First-principles data

breaking of the Si-N bond by H2PO4⁻(aq) in SiN_x modeled as the cluster Si(NHSiH3)(NH2)2-NH2, 3 further explicit waters, etchant at 1 mol/L, an alternative to the lowest path found, associative path by LC-ωPBE-D3(BJ)/SMD//B3LYP-D4 (remark: this method missed its lab check; ωB97M-V's Si-N barriers are far below those from measured etch rates) → Δ‡G at 25 °C (greatest increase from the reactants or any preceding local minimum) 24.6 kJ/mol
the aqueous cleavage of the Si-H bond of SiH(GeH3)(OH)-H (a cluster model of SiGe) by HF2⁻, 3 further explicit waters, etchant at 1 mol/L, associative path by r²SCAN-D4/SMD//B3LYP-D4 (remark: this method missed its lab check) → Δ‡G at 25 °C (greatest increase from the reactants or any preceding local minimum) 54.1 kJ/mol, log10 k (Eyring, per bond, k in s⁻¹, 25 °C, 1 M etchant) 3.3
Zr–O bond cleavage in the zirconium silicate cluster model ZrF3–OSi(OH)3 by HF with H3O⁺ in aqueous solution, 3 further explicit waters, etchant at 1 mol/L, its parts already together, an alternative to the lowest path found, a path on which the metal first binds the new group by PBE0-D3(BJ)/SMD//B3LYP-D4 (remark: this method missed its lab check; the metal has fewer neighbors than in many solids, so may react far more easily than its film; the metal may hold too few waters; ωB97M-V's barriers on metals are below measured ones; forms with a further bridge, which can be much lower, were left out) → Δ‡G at 25 °C (greatest increase from the reactants or any preceding local minimum) 38.9 kJ/mol
aqueous cleavage of the Si-N bond of Si(NH2)2F-N(SiH3)2 (a cluster model of silicon nitride) by the HO2⁻ anion with its O-O bond intact, 3 further explicit waters, etchant at 1 mol/L, associative path by ωB97M-V/C-PCM//B3LYP-D4 (remark: this method missed its lab check; probably overstates the barrier, as another protonated group would leave first; ωB97M-V's Si-N barriers are far below those from measured etch rates) → Δ‡G at 25 °C (greatest increase from the reactants or any preceding local minimum) 80.7 kJ/mol, log10 k (Eyring, per bond, k in s⁻¹, 25 °C, 1 M etchant) -1.3
the aqueous cleavage of the Si-Si bond of Si(SiH3)(OH)2-SiH3 (a cluster model of silicon) by water, 2 further explicit waters, in pure water, direct path with no adduct by PBE0-D3(BJ)/SMD//B3LYP-D4 (remark: this method missed its lab check; a lower path may exist) → Δ‡G at 25 °C (greatest increase from the reactants or any preceding local minimum) 96.1 kJ/mol, lg(k/s⁻¹) per bond from Eyring theory in pure H2O at 25 °C -4.0
aqueous-phase hydrolysis of the Cd-Se linkage by H3O⁺ in the Cd(OH)(H2O)2-SeH cluster representing CdSe, 3 further explicit waters, etchant at 1 mol/L, hydrolysis by r²SCAN-D4/SMD//B3LYP-D4 (remark: this method missed its lab check; a structure keeps a stray imaginary mode; the metal has fewer neighbors than in many solids, so may react far more easily than its film; the metal may hold too few waters; ωB97M-V's barriers on metals are below measured ones) → Δ‡G at 25 °C (greatest increase from the reactants or any preceding local minimum) 48.7 kJ/mol, log10 k (Eyring, per bond, k in s⁻¹, 25 °C, 1 M etchant) 4.3
reaction of the H2PO4⁻ anion with Si(CH3)2(NH2)–NHSiH3 (model compound for SiCN) that cleaves the Si–N linkage in water, 3 further explicit waters, etchant at 1 mol/L, associative path by PBE0-D3(BJ)/SMD//B3LYP-D4 (remark: this method missed its lab check; ωB97M-V's Si-N barriers are far below those from measured etch rates) → Δ‡G at 25 °C (greatest increase from the reactants or any preceding local minimum) 43.9 kJ/mol, log10 k (Eyring, per bond, k in s⁻¹, 25 °C, 1 M etchant) 5.1
reaction of H3PO4 with Si(OH)3–OSiH3 (model compound for SiO2) that cleaves the Si–O linkage in aqueous solution, 1 further explicit water, etchant at 1 mol/L, an alternative to the lowest path found, associative path by PBE0-D3(BJ)/SMD//B3LYP-D4 (remark: this method missed its lab check) → Δ‡G at 25 °C (greatest increase from the reactants or any preceding local minimum) 73.7 kJ/mol
the aqueous cleavage of the Si-Si bond of Si(OH)3-SiH2PH2 (a cluster model of phosphorus-doped silicon) by F⁻, 3 further explicit waters, etchant at 1 mol/L, an alternative to the lowest path found, associative path by LC-ωPBE-D3(BJ)/SMD//B3LYP-D4 (remark: this method missed its lab check) → Δ‡G at 25 °C (greatest increase from the reactants or any preceding local minimum) 68.5 kJ/mol
aqueous HF cleavage of the B-N bond of the B(NH2)(OH)-NHB(NH2)2 cluster, a model of boron nitride, 3 further explicit waters, etchant at 1 mol/L, associative path by DLPNO-CCSD(T)/CBS//B3LYP-D4 plus ωB97M-V/SMD solvation (remark: this method missed its lab check; probably overstates the barrier, as another protonated group would leave first) → Δ‡G at 25 °C (greatest increase from the reactants or any preceding local minimum) 41.6 kJ/mol, log10 k (Eyring, per bond, k in s⁻¹, 25 °C, 1 M etchant) 5.5
aqueous-phase hydrolysis of the Al-N linkage by H3O⁺ in the Al(NH2)2(NH3)-NHAl(NH2)2(NH3) cluster representing AlN, 3 further explicit waters, etchant at 1 mol/L, hydrolysis by LC-ωPBE-D3(BJ)/SMD//B3LYP-D4 (remark: this method missed its lab check; the metal has fewer neighbors than in many solids, so may react far more easily than its film; the metal may hold too few waters; ωB97M-V's barriers on metals are below measured ones; forms with a further bridge, which can be much lower, were left out) → Δ‡G at 25 °C (greatest increase from the reactants or any preceding local minimum) 57.4 kJ/mol, log10 k (Eyring, per bond, k in s⁻¹, 25 °C, 1 M etchant) 2.7
the aqueous cleavage of the Si-H bond of Si(GeH3)3-H (a cluster model of SiGe) by HF with H3O⁺, 3 further explicit waters, etchant at 1 mol/L, its parts already together, direct path with no adduct by ωB97M-V/SMD//B3LYP-D4 (remark: this method missed its lab check) → Δ‡G at 25 °C (greatest increase from the reactants or any preceding local minimum) 108.8 kJ/mol, log10 of the per-bond transition state theory rate in s⁻¹ at 25 °C with 1 M preformed etchant complex -6.3
bond-breaking attack by aqueous HF2⁻, with NH4⁺ present, on the Si–O bond of the low-k SiOCH model cluster Si(OSiH3)2(CH3)–OSiH3, 3 further explicit waters, etchant at 1 mol/L, its parts already together, an alternative to the lowest path found, associative path by ωB97M-V/C-PCM//B3LYP-D4 (remark: this method missed its lab check) → Δ‡G at 25 °C (greatest increase from the reactants or any preceding local minimum) 72.2 kJ/mol
the aqueous cleavage of the Si-O bond of SiF3-OSiH3 (a cluster model of SiO2) by acid hydrolysis with H3O⁺, 1 further explicit water, etchant at 1 mol/L, associative path by ωB97M-V/SMD//B3LYP-D4 (remark: this method missed its lab check; with so few waters the barrier may be far off) → Δ‡G at 25 °C (greatest increase from the reactants or any preceding local minimum) 105.8 kJ/mol, log10 k (Eyring, per bond, k in s⁻¹, 25 °C, 1 M etchant) -5.7, base-10 logarithm of the second-order rate constant per bond in L/(mol·s) from the Eyring equation at 25 °C and infinite dilution -5.7
aqueous Ti-O scission with the HF/H3O⁺ pair as the etchant (Ti(OH)F2-OTi(OH)3 cluster for TiO2), 3 further explicit waters, etchant at 1 mol/L, its parts already together, a path on which the metal first binds the new group by r²SCAN-D4/SMD//B3LYP-D4 (remark: this method missed its lab check; the metal has fewer neighbors than in many solids, so may react far more easily than its film; the metal may hold too few waters; ωB97M-V's barriers on metals are below measured ones; forms with a further bridge, which can be much lower, were left out) → Δ‡G at 25 °C (greatest increase from the reactants or any preceding local minimum) 55.5 kJ/mol, log10 of the per-bond transition state theory rate in s⁻¹ at 25 °C with 1 M preformed etchant complex 3.1
reaction of HBr with AlCl2(H2O)–PH2 (model compound for AlP) that cleaves the Al–P linkage in aqueous solution, 3 further explicit waters, etchant at 1 mol/L, its parts already together, a path on which the metal first binds the new group by PBE0-D3(BJ)/SMD//B3LYP-D4 (remark: this method missed its lab check; the metal has fewer neighbors than in many solids, so may react far more easily than its film; the metal may hold too few waters; ωB97M-V's barriers on metals are below measured ones) → Δ‡G at 25 °C (greatest increase from the reactants or any preceding local minimum) 43.2 kJ/mol, log10 of the per-bond transition state theory rate in s⁻¹ at 25 °C with 1 M preformed etchant complex 5.2